Computed values

ωB97M-V/SMD//B3LYP-D4 run on water-mediated, AcOH-assisted scission of the Si–N bond in SiF₃–N(SiH₃)₂ (silicon nitride cluster model) in aqueous solution, plus 3 explicit H2O, etchant conc. 1 M, proceeding associatively (remark: this method missed its lab check; ωB97M-V's Si-N barriers are far below those from measured etch rates) finished: Gibbs energy barrier at 25 °C (largest rise from the reactants or any minimum reached first) = 35.0 kJ/mol, log10 of the Eyring rate per bond in s⁻¹ (25 °C, 1 mol/L of etchant) = 6.7, log10 of the second-order Eyring rate constant per bond in L mol⁻¹ s⁻¹ (25 °C, dilute limit) = 6.7
r2SCAN+rVV10//rev-vdW-DF2 run on the reaction SiFI3* → SiI3* + F* on Mo/Si-terminated tetragonal MoSi2(110) (remark: the same calculation in rev-vdW-DF2 missed its lab check; the saddle has no imaginary mode on a rigid slab; it probably has a faster way to split; an earlier saddle may be higher) finished: activation barrier from the adsorbed reactant = 0.73 eV, energy of the transition state relative to the gas-phase reactant = -2.29 eV